Simulation summary

When rock salt InN (space group Fm-3m, #225) (uniaxial [001] strain of +0.8%) is calculated with PBE, the density is 8.173 g/cm³, the mean distance to the nearest neighbour is 2.348 Å, the shortest distance from In to its first shell of neighbours is 2.348 Å, the longest distance from In to its first shell of neighbours is 2.373 Å and the mean transverse strain is -0.243 %. Experiment gives unstrained InN (wurtzite, P63mc) a density of 6.91 g/cm³ (X-ray).

When the mercury zinc telluride HgZnTe2 (space group R3m, #160) is calculated with r2SCAN, the density is 6.766 g/cm³, the mean distance to the nearest neighbour is 2.716 Å, the lattice constant a is 4.481 Å, the lattice constant c is 44.13 Å and the mean distance from the Hg site to its 4 nearest neighbours is 2.810 Å.

When the potassium scandium zirconium oxide KScZr2O6 (space group P4/mmm, #123) is calculated with r2SCAN, the density is 4.462 g/cm³, the mean distance to the nearest neighbour is 2.184 Å, the lattice constant a is 4.054 Å, the lattice constant c is 8.209 Å and the mean distance from the Zr site to its 6 nearest neighbours is 2.058 Å.

We ran r2SCAN on the bismuth ruthenium aluminum oxide BiRu2AlO6 (space group R3, #146) and found that its density is 7.840 g/cm³, its mean distance to the nearest neighbour is 1.986 Å, its lattice constant a is 5.260 Å, its lattice constant c is 14.16 Å and its mean distance from the Ru site to its first shell of neighbours is 2.068 Å.